VSe (P63/mmc), -2.4% biaxial strain in the (0001) plane, other dimensions held
functional: hybrid DFT (HSE06)
remark: not the ground state
largest on-site spin moment: 2.710 Bohr magnetons
strain energy E$_{s}$: 13.94 meV per atom
mean in-plane stress (negative in compression): -5.039 GPa

MgPt$_{2}$In (P4/mmm, No. 123)
functional: DFT (PBEsol)
remark: doubtful
Fermi-surface average of v$_{F}$: 9.521 10⁵ m/s

Ag$_{2}$ZnSiS$_{2}$Se$_{2}$ (Fmm2, No. 42), using the Ag$_{2}$CdSiS$_{2}$Se$_{2}$ cell parameters
functional: DFT (PBEsol)
remark: without LO-TO splitting
highest Γ-point phonon frequency: 424 1/cm

WTiSi$_{3}$C$_{5}$ (P3m1, No. 156), ε_[11$\bar{2}$0] = -2.4%, uniaxial
functional: DFT (r2SCAN)
remark: doubtful: the cells may differ in a second way, such as a distortion that only some of them made, so their differences needn't come from the stated change
average distance from each atom to its closest neighbor: 1.906 Å
minimum distance from Ti to its nearest neighbors: 1.967 Å
d$_{max}$ from Ti to its first coordination shell: 2.121 Å
average lateral strain: 0.587 %